Relaxed structures from a DFT study of W(NtBu)2(NMe2)2 adsorbed on fluorinated rutile TiO2(110), with 5.2 terminal F and 5.2 bridging F per nm²

They can include metastable forms and reference structures, such as a clean host or a free molecule. Learned potentials proposed many of the starting structures, and made any amorphous part.

A slab (C12F16H46N4O96Ti48W, net moment 1.3 μB), relaxed in r2SCAN+rVV10 with the first 72 atoms held:
223
Lattice="13.4659 0 0 -6.2412 11.3637 0 0 0 35" pbc="T T F"
H 0.753 0.41 5
H 3.339 1.83 5
H 5.926 3.251 5
H 8.512 4.671 5
H -2.368 6.092 5
H 0.219 7.512 5
H 2.805 8.933 5
H 5.391 10.353 5
H 6.344 0.696 5.433
O 2.668 1.247 5.391
H 8.93 2.116 5.433
O 5.254 2.667 5.391
H 11.517 3.537 5.433
O 7.84 4.088 5.391
H 0.637 4.957 5.433
O 10.427 5.508 5.391
H 3.223 6.378 5.433
O -0.453 6.929 5.391
H 5.81 7.798 5.433
O 2.134 8.349 5.391
H 8.396 9.219 5.433
O 4.72 9.77 5.391
H -2.483 10.639 5.433
O 7.306 11.19 5.391
O 6.733 0 6.001
O 9.319 1.421 6.001
O -1.56 2.841 6.001
O 1.026 4.261 6.001
O 3.612 5.682 6.001
O 6.199 7.102 6.001
O -4.681 8.523 6.001
O -2.095 9.943 6.001
Ti 0 0 7.27
O 11.562 0.402 7.27
Ti 8.026 0.71 7.27
O 4.49 1.019 7.27
Ti 2.586 1.42 7.27
O 0.682 1.822 7.27
Ti 10.612 2.131 7.27
O 7.077 2.439 7.27
Ti 5.173 2.841 7.27
O 3.269 3.243 7.27
Ti -0.267 3.551 7.27
O 9.663 3.86 7.27
Ti 7.759 4.261 7.27
O 5.855 4.663 7.27
Ti 2.319 4.972 7.27
O -1.217 5.28 7.27
Ti -3.121 5.682 7.27
O 8.441 6.084 7.27
Ti 4.905 6.392 7.27
O 1.37 6.7 7.27
Ti -0.534 7.102 7.27
O -2.438 7.504 7.27
Ti 7.492 7.813 7.27
O 3.956 8.121 7.27
Ti 2.052 8.523 7.27
O 0.148 8.925 7.27
Ti -3.388 9.233 7.27
O 6.542 9.541 7.27
Ti 4.638 9.943 7.27
O 2.735 10.345 7.27
Ti -0.801 10.654 7.27
O -4.337 10.962 7.27
O 6.733 0 8.538
O 9.319 1.421 8.538
O -1.56 2.841 8.538
O 1.026 4.261 8.538
O 3.612 5.682 8.538
O 6.199 7.102 8.538
O -4.681 8.523 8.538
O -2.095 9.943 8.538
O 2.607 1.409 9.292
O 5.195 2.829 9.294
O 7.78 4.249 9.294
O -3.099 5.67 9.293
O -0.512 7.09 9.293
O 2.074 8.512 9.293
O 4.661 9.932 9.293
O -6.219 11.352 9.291
O 4.85 0.376 10.548
O 11.227 1.021 10.535
Ti 9.323 1.404 10.48
O 0.347 2.442 10.535
Ti 11.909 2.824 10.476
O 10.021 3.216 10.548
O 2.935 3.863 10.534
Ti 1.031 4.245 10.473
O -0.858 4.636 10.549
O 5.521 5.283 10.535
Ti 3.618 5.667 10.475
O 1.73 6.058 10.548
O 8.107 6.704 10.536
Ti 6.204 7.087 10.479
O 4.316 7.479 10.548
O -2.773 8.124 10.536
Ti 8.79 8.506 10.478
O 6.901 8.898 10.549
O -0.186 9.545 10.535
Ti -2.089 9.926 10.478
O -3.978 10.319 10.549
O 2.4 10.966 10.536
Ti 0.497 11.348 10.478
Ti 1.261 0.672 10.564
O 7.436 1.796 10.55
Ti 3.852 2.096 10.57
Ti 6.437 3.516 10.577
Ti 9.019 4.934 10.578
Ti -1.863 6.352 10.575
Ti 0.724 7.772 10.573
Ti 3.307 9.193 10.579
Ti 5.893 10.612 10.571
O 2.601 1.417 11.832
O 5.186 2.834 11.837
O 7.772 4.255 11.837
O -3.107 5.676 11.835
O -0.52 7.098 11.835
O 2.066 8.518 11.837
O 4.652 9.94 11.837
O -6.225 11.356 11.833
O 9.335 1.407 12.53
O 11.912 2.824 12.521
O 1.043 4.249 12.514
O 3.636 5.672 12.521
O 6.214 7.086 12.527
O -4.665 8.507 12.523
O -2.075 9.928 12.521
O 0.509 11.351 12.526
Ti 8.005 0.76 13.709
Ti 10.586 2.183 13.713
Ti -0.291 3.598 13.683
Ti 2.302 5.029 13.68
Ti 4.89 6.445 13.712
Ti 7.473 7.863 13.706
Ti -3.408 9.285 13.699
Ti -0.819 10.701 13.702
O 11.565 0.42 13.823
O 4.518 0.978 13.794
O 0.679 1.841 13.793
O 7.105 2.399 13.791
O 3.269 3.263 13.808
O 9.693 3.819 13.789
O 5.854 4.68 13.818
O -1.184 5.24 13.776
O 8.442 6.1 13.817
O 1.403 6.662 13.778
O -2.436 7.52 13.815
O 3.989 8.082 13.788
O 0.149 8.941 13.816
O 6.573 9.502 13.781
O 2.735 10.362 13.818
O -4.296 10.924 13.778
Ti -0.016 0.04 13.87
Ti 2.57 1.463 13.874
Ti 5.159 2.878 13.894
Ti 7.743 4.302 13.905
Ti -3.134 5.722 13.9
Ti -0.549 7.139 13.893
Ti 2.038 8.562 13.901
Ti 4.625 9.981 13.899
F 9.331 1.414 15.035
F -1.539 2.845 15.025
F 1.04 4.251 15.013
F 3.617 5.672 15.027
F 6.212 7.097 15.032
F -4.668 8.516 15.025
F -2.075 9.927 15.02
F 0.503 11.355 15.031
F -6.167 11.315 15.646
F 2.587 1.401 15.655
F 5.191 2.8 15.669
F 7.795 4.213 15.669
F -3.071 5.63 15.665
F -0.488 7.037 15.664
F 2.088 8.469 15.667
F 4.678 9.895 15.667
H 2.764 3.759 16.67
H 11.881 1.065 16.896
H -4.039 10.481 16.864
H 4.374 0.518 16.997
H 0.387 4.512 17.181
H -3.087 9.061 17.353
H -0.971 10.452 17.544
H 10.321 0.564 17.563
C -3.674 9.908 17.716
H 6.683 10.303 17.743
C 11.245 1.103 17.779
C 2.898 3.712 17.754
C -1.577 11.3 17.871
H 11.005 2.144 18.002
H 3.671 2.977 17.961
H 3.217 4.705 18.092
C 0.608 4.346 18.239
H -4.535 9.526 18.265
N 1.647 3.343 18.386
H 5.141 9.789 18.433
H 5.273 0.569 18.521
C 6.056 10.35 18.632
C -2.819 10.797 18.618
H -0.306 4.033 18.741
H 0.946 5.304 18.653
C 11.961 0.441 18.965
N 2.663 0.581 19.038
N -0.306 1.186 19.236
W 1.372 1.7 19.461
H 6.585 9.884 19.468
H -1.812 9.148 19.584
C -2.396 10.023 19.874
H 3.904 11.329 20.04
C 11.074 0.511 20.215
H 10.826 1.548 20.45
H -3.274 9.691 20.43
H -1.783 10.65 20.525
H 11.584 0.067 21.072
H 3.64 1.717 21.422
N 1.577 2.094 21.381
H -0.453 2.517 21.699
C 2.838 2.009 22.095
C 0.482 2.482 22.252
H 3.087 2.976 22.548
H 0.675 3.467 22.694
H 2.768 1.271 22.905
H 0.378 1.764 23.076

A slab (C12F16H46N4O96Ti48W, net moment 1.4 μB), relaxed in r2SCAN+rVV10 with the first 72 atoms held:
223
Lattice="13.4659 0 0 -6.2412 11.3637 0 0 0 35" pbc="T T F"
H 0.753 0.41 5
H 3.339 1.83 5
H 5.926 3.251 5
H 8.512 4.671 5
H -2.368 6.092 5
H 0.219 7.512 5
H 2.805 8.933 5
H 5.391 10.353 5
H 6.344 0.696 5.433
O 2.668 1.247 5.391
H 8.93 2.116 5.433
O 5.254 2.667 5.391
H 11.517 3.537 5.433
O 7.84 4.088 5.391
H 0.637 4.957 5.433
O 10.427 5.508 5.391
H 3.223 6.378 5.433
O -0.453 6.929 5.391
H 5.81 7.798 5.433
O 2.134 8.349 5.391
H 8.396 9.219 5.433
O 4.72 9.77 5.391
H -2.483 10.639 5.433
O 7.306 11.19 5.391
O 6.733 0 6.001
O 9.319 1.421 6.001
O -1.56 2.841 6.001
O 1.026 4.261 6.001
O 3.612 5.682 6.001
O 6.199 7.102 6.001
O -4.681 8.523 6.001
O -2.095 9.943 6.001
Ti 0 0 7.27
O 11.562 0.402 7.27
Ti 8.026 0.71 7.27
O 4.49 1.019 7.27
Ti 2.586 1.42 7.27
O 0.682 1.822 7.27
Ti 10.612 2.131 7.27
O 7.077 2.439 7.27
Ti 5.173 2.841 7.27
O 3.269 3.243 7.27
Ti -0.267 3.551 7.27
O 9.663 3.86 7.27
Ti 7.759 4.261 7.27
O 5.855 4.663 7.27
Ti 2.319 4.972 7.27
O -1.217 5.28 7.27
Ti -3.121 5.682 7.27
O 8.441 6.084 7.27
Ti 4.905 6.392 7.27
O 1.37 6.7 7.27
Ti -0.534 7.102 7.27
O -2.438 7.504 7.27
Ti 7.492 7.813 7.27
O 3.956 8.121 7.27
Ti 2.052 8.523 7.27
O 0.148 8.925 7.27
Ti -3.388 9.233 7.27
O 6.542 9.541 7.27
Ti 4.638 9.943 7.27
O 2.735 10.345 7.27
Ti -0.801 10.654 7.27
O -4.337 10.962 7.27
O 6.733 0 8.538
O 9.319 1.421 8.538
O -1.56 2.841 8.538
O 1.026 4.261 8.538
O 3.612 5.682 8.538
O 6.199 7.102 8.538
O -4.681 8.523 8.538
O -2.095 9.943 8.538
O 2.608 1.408 9.293
O 5.194 2.829 9.293
O 7.782 4.25 9.293
O -3.098 5.67 9.294
O -0.512 7.092 9.292
O 2.073 8.51 9.293
O 4.659 9.931 9.295
O -6.222 11.351 9.295
O 4.85 0.375 10.549
O 11.227 1.021 10.537
Ti 9.323 1.405 10.477
O 7.436 1.796 10.548
O 0.348 2.442 10.534
Ti 11.911 2.824 10.478
O 10.023 3.217 10.549
O 2.933 3.862 10.535
Ti 1.03 4.245 10.476
O -0.858 4.637 10.547
O 5.522 5.284 10.535
Ti 3.618 5.665 10.473
O 1.729 6.057 10.548
O 8.107 6.704 10.536
Ti 6.205 7.087 10.476
O 4.316 7.478 10.548
O -2.772 8.124 10.536
Ti 8.791 8.506 10.479
O 6.902 8.899 10.549
O -0.187 9.544 10.536
Ti -2.09 9.927 10.477
O -3.979 10.318 10.549
O 2.401 10.965 10.535
Ti 0.497 11.347 10.478
Ti 1.263 0.673 10.58
Ti 3.846 2.092 10.573
Ti 6.43 3.512 10.575
Ti 9.014 4.93 10.577
Ti -1.869 6.349 10.576
Ti 0.726 7.773 10.562
Ti 3.319 9.198 10.57
Ti 5.907 10.62 10.573
O 2.599 1.413 11.834
O 5.187 2.837 11.834
O 7.774 4.255 11.836
O -3.107 5.679 11.837
O -0.516 7.094 11.835
O 2.067 8.52 11.835
O 4.653 9.934 11.837
O -6.229 11.358 11.836
O 9.333 1.409 12.522
O -1.541 2.826 12.524
O 1.037 4.244 12.522
O 3.632 5.667 12.515
O 6.221 7.092 12.524
O -4.666 8.508 12.528
O -2.083 9.931 12.523
O 0.509 11.352 12.522
Ti 8.004 0.763 13.703
Ti 10.593 2.181 13.698
Ti -0.29 3.6 13.711
Ti 2.3 5.017 13.683
Ti 4.892 6.44 13.688
Ti 7.476 7.865 13.713
Ti -3.407 9.284 13.705
Ti -0.823 10.708 13.7
O 11.56 0.417 13.815
O 4.522 0.982 13.784
O 0.682 1.839 13.817
O 7.106 2.399 13.788
O 3.267 3.26 13.805
O 9.697 3.824 13.786
O 5.859 4.683 13.807
O -1.186 5.238 13.783
O 8.443 6.101 13.821
O 1.41 6.661 13.781
O -2.434 7.523 13.816
O 3.984 8.077 13.789
O 0.145 8.941 13.804
O 6.575 9.502 13.789
O 2.736 10.365 13.813
O -4.308 10.923 13.79
Ti -0.013 0.039 13.906
Ti 2.571 1.46 13.9
Ti 5.158 2.882 13.896
Ti 7.747 4.301 13.9
Ti -3.134 5.719 13.905
Ti -0.549 7.143 13.87
Ti 2.036 8.565 13.869
Ti 4.625 9.983 13.883
F 9.336 1.422 15.02
F -1.549 2.833 15.029
F 1.044 4.258 15.028
F 3.635 5.662 15.016
F 6.205 7.094 15.031
F -4.665 8.516 15.034
F -2.082 9.941 15.025
F 0.498 11.355 15.023
F -0.469 7.04 15.649
F 2.625 1.382 15.665
F 5.199 2.813 15.664
F 7.794 4.209 15.666
F -3.075 5.643 15.672
F 2.068 8.49 15.655
F 4.669 9.878 15.661
F -6.214 11.318 15.671
H 1.694 6.261 16.645
H 4.023 7.658 16.72
H 2.493 10.817 16.853
H -0.765 9.051 17.196
H 8.395 1.122 17.359
H 2.682 5.049 17.488
C 8.314 0.072 17.646
C 2.042 5.925 17.628
H 4.642 6.264 17.63
C 4.106 7.214 17.718
H -1.353 6.635 17.816
H -2.359 9.489 17.831
H 1.019 11.184 17.759
H 4.74 10.888 17.976
C -1.306 9.361 18.09
H 1.165 5.662 18.216
N 2.779 7 18.261
H 4.67 7.907 18.34
H -0.914 10.322 18.427
H 10.684 1.188 18.493
H -2.866 7.13 18.574
C -1.798 6.986 18.747
C 10.557 0.139 18.77
C 2.827 11.188 18.953
C -1.154 8.306 19.188
N 2.694 9.802 19.316
N 0.242 8.06 19.439
H -1.669 6.222 19.517
W 1.986 8.215 19.62
H 4.865 11.319 19.695
H 8.572 1.735 19.835
C 8.472 0.676 20.081
H 7.413 0.444 20.208
H -2.855 8.991 20.334
C -1.792 8.798 20.492
H -1.314 9.723 20.823
H 8.99 0.482 21.022
H -1.686 8.049 21.278
N 2.474 7.677 21.453
H 4.202 8.865 21.535
H 0.815 6.422 21.721
C 3.64 8.176 22.161
C 1.687 6.77 22.269
H 4.294 7.345 22.453
H 2.289 5.903 22.567
H 3.337 8.697 23.078
H 1.353 7.273 23.185

A slab (C12F16H46N4O96Ti48W), relaxed in r2SCAN+rVV10 with the first 72 atoms held:
223
Lattice="13.4659 0 0 -6.2412 11.3637 0 0 0 35" pbc="T T F"
H 0.753 0.41 5
H 3.339 1.83 5
H 5.926 3.251 5
H 8.512 4.671 5
H -2.368 6.092 5
H 0.219 7.512 5
H 2.805 8.933 5
H 5.391 10.353 5
H 6.344 0.696 5.433
O 2.668 1.247 5.391
H 8.93 2.116 5.433
O 5.254 2.667 5.391
H 11.517 3.537 5.433
O 7.84 4.088 5.391
H 0.637 4.957 5.433
O 10.427 5.508 5.391
H 3.223 6.378 5.433
O -0.453 6.929 5.391
H 5.81 7.798 5.433
O 2.134 8.349 5.391
H 8.396 9.219 5.433
O 4.72 9.77 5.391
H -2.483 10.639 5.433
O 7.306 11.19 5.391
O 6.733 0 6.001
O 9.319 1.421 6.001
O -1.56 2.841 6.001
O 1.026 4.261 6.001
O 3.612 5.682 6.001
O 6.199 7.102 6.001
O -4.681 8.523 6.001
O -2.095 9.943 6.001
Ti 0 0 7.27
O 11.562 0.402 7.27
Ti 8.026 0.71 7.27
O 4.49 1.019 7.27
Ti 2.586 1.42 7.27
O 0.682 1.822 7.27
Ti 10.612 2.131 7.27
O 7.077 2.439 7.27
Ti 5.173 2.841 7.27
O 3.269 3.243 7.27
Ti -0.267 3.551 7.27
O 9.663 3.86 7.27
Ti 7.759 4.261 7.27
O 5.855 4.663 7.27
Ti 2.319 4.972 7.27
O -1.217 5.28 7.27
Ti -3.121 5.682 7.27
O 8.441 6.084 7.27
Ti 4.905 6.392 7.27
O 1.37 6.7 7.27
Ti -0.534 7.102 7.27
O -2.438 7.504 7.27
Ti 7.492 7.813 7.27
O 3.956 8.121 7.27
Ti 2.052 8.523 7.27
O 0.148 8.925 7.27
Ti -3.388 9.233 7.27
O 6.542 9.541 7.27
Ti 4.638 9.943 7.27
O 2.735 10.345 7.27
Ti -0.801 10.654 7.27
O -4.337 10.962 7.27
O 6.733 0 8.538
O 9.319 1.421 8.538
O -1.56 2.841 8.538
O 1.026 4.261 8.538
O 3.612 5.682 8.538
O 6.199 7.102 8.538
O -4.681 8.523 8.538
O -2.095 9.943 8.538
O 2.599 1.407 9.31
O 5.187 2.825 9.31
O 7.773 4.247 9.309
O -3.104 5.67 9.303
O -0.513 7.091 9.303
O 2.075 8.514 9.309
O 4.661 9.935 9.309
O -6.218 11.353 9.31
O 4.85 0.381 10.549
Ti 1.314 0.702 10.496
O 11.228 1.019 10.537
Ti 9.327 1.412 10.47
O 0.351 2.44 10.541
Ti -1.551 2.825 10.464
O 10.02 3.218 10.549
O 2.935 3.858 10.538
Ti 1.039 4.249 10.462
O 5.525 5.284 10.539
Ti 3.627 5.669 10.466
O 1.734 6.062 10.549
O 8.104 6.702 10.537
Ti 6.207 7.093 10.465
O -2.768 8.125 10.539
Ti -4.67 8.512 10.462
O 6.902 8.906 10.55
O -0.183 9.545 10.537
Ti -2.081 9.935 10.465
O 2.403 10.965 10.544
Ti 0.505 11.35 10.471
O 7.434 1.799 10.556
Ti 3.96 2.155 10.565
Ti 6.524 3.564 10.615
O -0.86 4.638 10.551
Ti 9.087 4.975 10.557
Ti -1.807 6.383 10.599
O 4.312 7.48 10.552
Ti 0.764 7.792 10.556
Ti 3.325 9.203 10.619
O -3.98 10.324 10.553
Ti 5.889 10.612 10.56
O -3.112 5.677 11.838
O -0.514 7.094 11.837
O 0.01 0.009 11.868
O 2.603 1.397 11.868
O 5.175 2.837 11.857
O 7.772 4.25 11.851
O 2.067 8.521 11.85
O 4.663 9.934 11.855
O 9.331 1.404 12.533
O 11.906 2.813 12.513
O 1.049 4.256 12.502
O 3.642 5.659 12.526
O 6.201 7.095 12.525
O 8.794 8.499 12.502
O -2.063 9.942 12.514
O 0.511 11.351 12.533
Ti 8.043 0.693 13.718
Ti 10.613 2.124 13.716
Ti -0.247 3.513 13.658
Ti 2.319 4.996 13.681
Ti 4.922 6.375 13.725
Ti 7.523 7.761 13.68
Ti -3.38 9.248 13.657
Ti -0.771 10.632 13.717
O 11.564 0.414 13.839
O 4.518 0.982 13.835
Ti 2.614 1.415 13.757
O 0.7 1.864 13.784
O 7.098 2.398 13.835
O 9.694 3.818 13.817
O 5.85 4.678 13.833
O -1.198 5.24 13.79
O 8.431 6.097 13.797
O 1.411 6.663 13.792
O -2.427 7.519 13.796
O 3.991 8.082 13.829
O 0.148 8.942 13.822
O 2.743 10.362 13.838
O -4.326 10.896 13.778
Ti 7.226 11.347 13.751
Ti 5.178 2.826 13.945
O 3.246 3.233 13.868
Ti 7.771 4.237 13.926
Ti -3.087 5.669 13.899
Ti -0.54 7.091 13.899
Ti 2.072 8.516 13.927
O 6.594 9.527 13.863
Ti 4.665 9.928 13.945
F -1.532 2.834 15.021
F 1.007 4.282 14.991
F 3.613 5.662 15.041
F 6.227 7.099 15.041
F -4.634 8.481 14.991
F -2.095 9.928 15.022
F 9.336 1.413 15.051
F 0.503 11.349 15.052
F 0.104 0.22 15.718
F 2.514 1.17 15.713
F 5.165 2.833 15.724
F 7.783 4.269 15.695
F -3.12 5.704 15.678
F -0.5 7.05 15.677
F 2.063 8.488 15.696
F 4.677 9.924 15.725
H 2.998 3.266 16.811
H 6.812 9.492 16.797
H -0.31 4.337 16.948
H -3.362 8.377 16.958
H 1.924 4.675 17.082
H 7.871 8.069 17.064
N 1.036 2.79 17.38
C 2.183 3.669 17.412
C 7.622 9.076 17.397
N -4.689 9.942 17.374
W 1.299 0.695 17.516
H -1.051 2.802 17.483
H -2.603 9.913 17.465
C -0.209 3.475 17.614
C -3.45 9.25 17.611
H 5.338 1.069 18.278
H 10.723 0.316 18.403
H 2.544 3.737 18.446
H 7.259 9.006 18.43
N -0.098 0.504 18.566
N 2.705 0.865 18.556
H 4.713 2.672 18.644
H -0.219 3.868 18.641
H -3.439 8.874 18.644
H 5.117 10.071 18.724
C 4.917 1.69 19.07
C 4.935 11.049 19.169
H -1.733 10.419 19.543
C 3.639 1.051 19.628
H 11.622 2.317 19.627
C 12.48 0.315 19.675
H 5.66 1.802 19.863
H 4.228 10.931 19.993
C 12.178 1.679 20.313
H 2.737 2.917 20.307
H 7.153 9.804 20.309
C -2.266 11.051 20.251
H -0.364 2.184 20.599
H -3.175 10.54 20.573
C 3.012 1.942 20.71
C 6.908 10.781 20.725
H 2.116 1.475 21.118
H -5.638 11.24 21.089
H -1.626 11.206 21.121
H 11.57 1.528 21.207
H 3.726 2.099 21.521
H 6.234 10.631 21.571

A slab (F16H16O96Ti48), relaxed in r2SCAN+rVV10 with the first 72 atoms held:
176
Lattice="13.4659 0 0 -6.2412 11.3637 0 0 0 28" pbc="T T F"
H 0.753 0.41 5
H 3.339 1.83 5
H 5.926 3.251 5
H 8.512 4.671 5
H -2.368 6.092 5
H 0.219 7.512 5
H 2.805 8.933 5
H 5.391 10.353 5
H 6.344 0.696 5.433
O 2.668 1.247 5.391
H 8.93 2.116 5.433
O 5.254 2.667 5.391
H 11.517 3.537 5.433
O 7.84 4.088 5.391
H 0.637 4.957 5.433
O 10.427 5.508 5.391
H 3.223 6.378 5.433
O -0.453 6.929 5.391
H 5.81 7.798 5.433
O 2.134 8.349 5.391
H 8.396 9.219 5.433
O 4.72 9.77 5.391
H -2.483 10.639 5.433
O 7.306 11.19 5.391
O 6.733 0 6.001
O 9.319 1.421 6.001
O -1.56 2.841 6.001
O 1.026 4.261 6.001
O 3.612 5.682 6.001
O 6.199 7.102 6.001
O -4.681 8.523 6.001
O -2.095 9.943 6.001
Ti 0 0 7.27
O 11.562 0.402 7.27
Ti 8.026 0.71 7.27
O 4.49 1.019 7.27
Ti 2.586 1.42 7.27
O 0.682 1.822 7.27
Ti 10.612 2.131 7.27
O 7.077 2.439 7.27
Ti 5.173 2.841 7.27
O 3.269 3.243 7.27
Ti -0.267 3.551 7.27
O 9.663 3.86 7.27
Ti 7.759 4.261 7.27
O 5.855 4.663 7.27
Ti 2.319 4.972 7.27
O -1.217 5.28 7.27
Ti -3.121 5.682 7.27
O 8.441 6.084 7.27
Ti 4.905 6.392 7.27
O 1.37 6.7 7.27
Ti -0.534 7.102 7.27
O -2.438 7.504 7.27
Ti 7.492 7.813 7.27
O 3.956 8.121 7.27
Ti 2.052 8.523 7.27
O 0.148 8.925 7.27
Ti -3.388 9.233 7.27
O 6.542 9.541 7.27
Ti 4.638 9.943 7.27
O 2.735 10.345 7.27
Ti -0.801 10.654 7.27
O -4.337 10.962 7.27
O 6.733 0 8.538
O 9.319 1.421 8.538
O -1.56 2.841 8.538
O 1.026 4.261 8.538
O 3.612 5.682 8.538
O 6.199 7.102 8.538
O -4.681 8.523 8.538
O -2.095 9.943 8.538
O 2.607 1.407 9.28
O 5.193 2.828 9.28
O 7.78 4.248 9.28
O -3.101 5.669 9.28
O -0.513 7.089 9.28
O 2.072 8.51 9.279
O 4.659 9.93 9.28
O -6.221 11.35 9.279
O 4.853 0.375 10.543
O 11.229 1.024 10.529
Ti 9.332 1.41 10.497
O 7.439 1.795 10.542
O 0.35 2.445 10.528
Ti -1.546 2.828 10.496
O 10.027 3.216 10.543
O 2.936 3.865 10.529
Ti 1.037 4.254 10.496
O -0.854 4.637 10.543
O 5.523 5.285 10.53
Ti 3.629 5.666 10.497
O 1.732 6.057 10.543
O 8.108 6.705 10.53
Ti 6.212 7.092 10.496
O 4.319 7.477 10.542
O -2.771 8.127 10.528
Ti -4.666 8.51 10.496
O 6.906 8.898 10.543
O -0.184 9.547 10.529
Ti -2.084 9.936 10.495
O -3.975 10.319 10.543
O 2.403 10.967 10.53
Ti 0.508 11.348 10.497
Ti 1.322 0.709 10.576
Ti 3.91 2.126 10.567
Ti 6.498 3.545 10.574
Ti 9.083 4.968 10.568
Ti -1.798 6.39 10.575
Ti 0.789 7.808 10.567
Ti 3.377 9.226 10.574
Ti 5.963 10.65 10.567
O 2.602 1.414 11.816
O 5.189 2.833 11.816
O 7.776 4.253 11.816
O -3.105 5.677 11.816
O -0.519 7.097 11.816
O 2.069 8.515 11.816
O 4.656 9.935 11.816
O -6.226 11.359 11.815
O 9.337 1.407 12.521
O -1.539 2.823 12.521
O 1.045 4.242 12.521
O 3.629 5.668 12.521
O 6.216 7.09 12.521
O -4.66 8.505 12.521
O -2.076 9.924 12.521
O 0.508 11.35 12.521
Ti 8.005 0.768 13.716
Ti 10.618 2.139 13.709
Ti -0.227 3.496 13.716
Ti 2.327 4.976 13.709
Ti 4.884 6.451 13.716
Ti 7.5 7.817 13.709
Ti -3.351 9.184 13.716
Ti -0.792 10.655 13.709
O 11.565 0.42 13.793
O 4.523 0.972 13.781
O 0.684 1.839 13.788
O 7.111 2.397 13.772
O 3.269 3.259 13.793
O 9.701 3.816 13.78
O 5.857 4.681 13.797
O -1.182 5.237 13.788
O 8.443 6.103 13.793
O 1.403 6.654 13.78
O -2.437 7.521 13.789
O 3.989 8.079 13.772
O 0.148 8.943 13.792
O 6.581 9.498 13.78
O 2.735 10.363 13.796
O -4.302 10.917 13.787
Ti 2.621 1.38 13.902
Ti 5.158 2.881 13.898
Ti 7.748 4.305 13.898
Ti -3.087 5.646 13.902
Ti -0.503 7.06 13.902
Ti 2.038 8.564 13.898
Ti 4.629 9.989 13.897
Ti -6.21 11.324 13.902
F 9.334 1.411 15.02
F -1.543 2.828 15.021
F 1.044 4.248 15.02
F 3.628 5.672 15.02
F 6.214 7.094 15.02
F -4.664 8.51 15.021
F -2.077 9.93 15.021
F 0.507 11.355 15.02
F 7.794 4.216 15.65
F 4.672 9.896 15.65
F 2.602 1.41 15.656
F 5.21 2.798 15.65
F -3.105 5.67 15.656
F -0.517 7.095 15.656
F 2.089 8.479 15.65
F -6.224 11.356 15.656

The free adsorbate (C12H30N4W), relaxed in r2SCAN+rVV10:
47
C12H30N4W
W -0.01 0.002 -0.784
C -2.636 1.047 1.875
C -2.386 -0.341 1.274
C -3.705 -0.934 0.763
C -1.774 -1.268 2.329
N -1.484 -0.212 0.164
H -3.055 1.715 1.122
H -1.697 1.476 2.23
H -3.334 0.984 2.714
H -3.532 -1.92 0.327
H -4.424 -1.037 1.579
H -4.137 -0.29 -0.004
H -0.834 -0.851 2.693
H -1.569 -2.248 1.896
H -2.453 -1.393 3.176
C 2.686 -1.054 1.799
C 2.42 0.337 1.211
C 1.835 1.257 2.287
C 3.724 0.933 0.668
N 1.488 0.212 0.125
H 1.758 -1.485 2.176
H 3.085 -1.718 1.031
H 3.406 -0.995 2.618
H 1.618 2.24 1.864
H 0.905 0.838 2.674
H 2.536 1.379 3.116
H 4.136 0.293 -0.113
H 4.464 1.033 1.465
H 3.539 1.921 0.242
C 1.481 -2.119 -2.351
N 0.204 -1.612 -1.885
C -0.898 -2.445 -2.326
H 1.528 -2.124 -3.448
H 2.297 -1.505 -1.974
H 1.636 -3.153 -2.01
H -0.956 -2.476 -3.423
H -1.843 -2.065 -1.942
H -0.769 -3.479 -1.975
C -1.543 2.127 -2.304
N -0.255 1.62 -1.873
C 0.835 2.456 -2.34
H -2.349 1.511 -1.908
H -1.619 2.135 -3.4
H -1.691 3.159 -1.956
H 1.79 2.076 -1.981
H 0.714 3.488 -1.982
H 0.865 2.489 -3.438
